Calculations on the (11-20) ordered Mg0.4Cd0.6S0.2Se0.8 surface (space group R3m, rhombohedral) (d_slab = 4.2 Å) with DFT (r2SCAN) yield a specific surface energy of 0.4 J m-2.
Calculations on the (11-20) ordered Cs0.5K0.5CdP surface (space group P-3m1, trigonal) (d_slab = 8.8 Å) with DFT (LDA) yield an EA of 2.8 eV.
Calculations on a neutral aluminum-on-tungsten antisite defect (AlW) (14-fold site) in Al1 Nb5 W4 (space group P4/mmm, tetragonal) (relative to the pure elements, supercell of 40 atoms) with PET-OMAD-S (machine-learned potential) yield a defect formation energy of -0.2 eV.
With MACE-MPA-0 (machine-learned potential), we obtain for the (010) O7 Sc2 V2 surface (space group C2/m, monoclinic) (d_slab = 8.9 Å) a specific surface energy of 1.1 J m-2.
Calculations on the neutral oxygen interstitial (O_i) in Ge3 Np1 (space group P4/mmm, tetragonal) (32-atom supercell) with DFT (PBEsol) yield a DOS within ~0.4 eV of E_F of 1.355 states/eV per atom, a spin polarisation near the Fermi level of -0.08 %, a net spin magnetization integrated over the cell of 0.177 μB and a largest local magnetic moment (spin contribution) of 3.020 μB.
With DFT (r2SCAN), we obtain for Si substituting for Ga (site 1 of 3) in InGa5P4As2 (space group C222) (1 in 10) a cell length a of 5.634 Å, a unit-cell parameter b of 16.56 Å, a c of 5.634 Å, a mean dopant–neighbour distance over the 4 closest atoms of 2.353 Å and a ΔV_atom/V_atom of -0.098 %.
Calculations on ordered InTe0.5Se0.5 (space group P-6m2, hexagonal) with HSE06+D3(BJ) yield a computed maximum bandgap in the neighbourhood of the Fermi energy of 0.530 eV and a computed energy gap between occupied and unoccupied states of 0.530 eV.
Calculations on a neutral tungsten-on-tellurium antisite defect (WTe) (site 3 of 3) in ordered W0.25Mo0.75Se1.25Te0.75 (space group Pm, monoclinic) (24-atom supercell) with hybrid DFT (HSE06) (remark: doubtful: the moment doesn't fit the electron count, so bands are partly filled on this k-mesh) yield a computed maximum bandgap in the neighbourhood of the Fermi energy of 0.235 eV, a computed energy gap between occupied and unoccupied states of 0.000 eV, a net spin magnetization integrated over the cell of 1.5 μB and a largest local magnetic moment (spin contribution) of 0.967 μB.
With DFT (r2SCAN), we obtain for a neutral rhodium vacancy (VRh) in Pd7 Rh1 (space group Fm-3m, cubic) (Rh-rich case, periodic cell with 32 atoms) a defect formation energy of 1.2 eV.
Calculations on a neutral arsenic vacancy (VAs) in As2 Ba1 O8 Ti1 (space group C2/m, monoclinic) (36-atom supercell) with DFT (r2SCAN) yield an average outward breathing displacement of the defect's nearest neighbours of -0.436 Å and a largest displacement of a host atom of 1.820 Å.
With DFT (PBEsol), we obtain for substitutional chlorine on the sulfur site (ClS) (8-fold site) in Cs1 Cu4 S3 (space group P4/mmm, tetragonal) (16.7% Cl doping) (remark: doubtful: the average over energy may be far from the value at the Fermi level itself, and can even change the other way) a DOS within ~0.4 eV of E_F of 0.393 states/eV per atom.
With TM, we obtain for substitutional iron on the boron site (FeB) (6-fold site) in B4 Mg1 (space group Pnma, orthorhombic) (site fraction 1/32) (remark: doubtful) a ΔE_sub of 2.8 eV.